First-principles data

DD-r2SCANH with spin-orbit coupling predicts that Al5Sb3Te3 (Pmm2) has a theoretical electronic band gap of 1.7 eV.
HSE06 hybrid DFT predicts that orthorhombic La2SnSe5 (Pbam, No. 55) has a theoretical electronic band gap of 0.0 eV. Measurements on La2SnSe5 (phase not stated) find an optical gap of 1.65 eV.
HSE06 hybrid DFT gives cubic Ba2NiUO6 (Fm-3m, No. 225) a theoretical electronic band gap of 3.2 eV.
HSE06 hybrid DFT predicts that rhombohedral Cs2AgAlF6 (R-3m, No. 166) has a theoretical electronic band gap of 5.5 eV.
r2SCAN meta-GGA predicts that orthorhombic HfMnAl (Imma, No. 74) has a theoretical electronic band gap of 0.0 eV.
r2SCAN meta-GGA gives monoclinic Sr2NdRuO6 (Pc, No. 7) (remark: 4f levels left out) a theoretical electronic band gap of 1.6 eV.
GW (G₀W₀@HSE06) gives tetragonal Ho2O2Te (I4/mmm, No. 139) (remark: 4f levels left out) a theoretical electronic band gap of 2.3 eV.
r2SCAN+U gives monoclinic Zn2V4O9 (C2/c, No. 15) a theoretical electronic band gap of 1.2 eV.